First-principles data

Compound; Space group; Case; Functional; Remark; Distance from the W atom to its nearest neighbour, P (charge 0) [Å]; Displacement of the W atom from the lattice site (charge 0) [Å]
tetragonal ordered In₀.₅Al₀.₅P; P4̄m2; W at the Al position; r²SCAN; this charge state isn't settled; 2.36; 0.00